Compound; System; Theory; Remark; Result
isolated neutral As–In atom pair; lowest state identified, negative values mean the indium end is negative; scalar-relativistic r²SCAN; -; "μ at 2.2 Å separation 1.86 D; μ at 2.4 Å separation 2.33 D"
gaseous WFCl5; -; PBE0-D3(BJ); -; "μ 0.74 D; energy of the highest occupied molecular orbital -9.17 eV; calculated HOMO-LUMO energy gap 3.93 eV; zero-point correction 24.1 kJ mol⁻¹; S°_298 419 J/(mol K); harmonic frequency of the strongest IR band 381 cm-1"
an isolated pair of neutral Cd and Lu atoms; lowest electronic state found, positive if the Lu end is positive; scalar-relativistic r²SCAN; -; "μ at 2.6 Å separation 0.79 D; μ at 2.8 Å separation 0.83 D"
gaseous GaH2(hmds); hmds: bis(trimethylsilyl)amido; PBE0-D3(BJ); -; "μ 0.25 D; energy of the highest occupied molecular orbital -7.06 eV; calculated HOMO-LUMO energy gap 5.97 eV; zero-point correction 637.8 kJ mol⁻¹; S°_298 571 J/(mol K); harmonic frequency of the strongest IR band 957 cm-1"
gaseous LaCp3(thf); thf: tetrahydrofuran; PBE0-D3(BJ); -; "μ 5.28 D; energy of the highest occupied molecular orbital -5.59 eV; calculated HOMO-LUMO energy gap 5.08 eV; zero-point correction 970.0 kJ mol⁻¹; S°_298 630 J/(mol K); harmonic frequency of the strongest IR band 776 cm-1"
isolated neutral Ne–S atom pair; lowest state identified, negative values mean the sulfur end is negative; scalar-relativistic r²SCAN; -; "μ at 0.8 Å separation -5.20 D; μ at 0.9 Å separation -5.18 D; μ at 1 Å separation -4.91 D; μ at 1.1 Å separation -4.52 D; μ at 1.2 Å separation -4.09 D; μ at 1.3 Å separation -3.65 D"
gaseous Zn(C19H27N2)(Me) (C19H27N2 has SMILES c1ccc([N-]C2CCCCC2)c(=NC2CCCCC2)cc1); from the crystal with space group P-1, 4 formula units per primitive cell; rev-vdW-DF2; -; "μ 1.07 D; average Zn–N bond length 1.983 angstrom; average Zn–C bond length 1.945 angstrom"
isolated neutral Sn–Cs atom pair; lowest state identified, negative values mean the cesium end is negative; scalar-relativistic r²SCAN; -; "μ at 2.4 Å separation 6.94 D; μ at 2.6 Å separation 6.01 D; μ at 2.8 Å separation 7.34 D; μ at 3 Å separation 8.39 D"
gaseous BH2OCH(CH2N(CH3)2)(CH3); -; ωB97X-D3(BJ); -; μ 5.29 D
gaseous ZnH; -; PBE0-D3(BJ); -; "μ 0.49 D; energy of the highest occupied molecular orbital -5.47 eV; calculated HOMO-LUMO energy gap 3.16 eV; zero-point correction 9.4 kJ mol⁻¹; S°_298 204 J/(mol K); harmonic frequency of the strongest IR band 1575 cm-1"
gaseous RuOF; -; PBE0-D3(BJ); a ground state's spin is unsure; "molecular dipole moment 0.70 D; HOMO level -6.85 eV; calculated HOMO–LUMO energy gap 3.08 eV; vibrational zero-point energy 11.3 kJ mol⁻¹; absolute entropy at 298 K and standard pressure 280 J/(mol K)"
gaseous Hf(OSiH2OSiH2OH)(MeCp)(CH3)2; -; ωB97X-D3(BJ); -; μ 2.91 D
gaseous Sn(OH); name: hydroxotin; ωB97M-V without VV10//ωB97X-D3(BJ); -; dipole moment μ 1.61 D
gaseous Mo(OSi(NH2)3)(NH2)F4; -; ωB97X-D3(BJ); -; μ 8.10 D
isolated neutral P–Rh atom pair; lowest state identified, negative values mean the rhodium end is negative; scalar-relativistic r²SCAN; -; "μ at 0.2 Å separation 0.72 D; μ at 0.25 Å separation -0.45 D; μ at 0.3 Å separation -1.46 D; μ at 0.35 Å separation -1.98 D; μ at 0.4 Å separation -2.22 D; μ at 0.45 Å separation -2.07 D"
an isolated pair of neutral Ca and Hf atoms; lowest electronic state found, positive if the Hf end is positive; scalar-relativistic r²SCAN; -; "μ at 0.3 Å separation -0.32 D; μ at 0.35 Å separation -0.90 D; μ at 0.4 Å separation -1.10 D; μ at 0.45 Å separation -1.23 D; μ at 0.5 Å separation -1.45 D; μ at 0.6 Å separation -1.44 D"